With r2SCAN meta-GGA, we obtain for BaAgTiRuO6 (space group F-43m) a mass density of 6.73 g/cm3, a decomposition energy ΔEd (compound minus competing phases) of 71 meV atom⁻¹ and a cohesive energy of the solid of 5.35 eV/atom.